Simulation summary

compound	space group	system	method	remark	N(E) within ~0.2 eV of E_F [states/eV per atom]
Rb2LaOsO6 (rubidium lanthanum osmium oxide)	Fm-3m	-	r2SCAN meta-GGA	-	0.455
BaIr2In5	Immm	-	HSE06 hybrid DFT	-	0.423
LaAuN (lanthanum gold nitride)	P4/nmm	-	HSE06 hybrid DFT	-	0.212
PdNi3B2 (palladium nickel boride)	Fmm2	(110) facet, slab thickness = 3.7 Å	vdW-DF	doubtful: the cells may differ in a second way, such as a distortion that only some of them made, so their differences needn't come from the stated change	0.696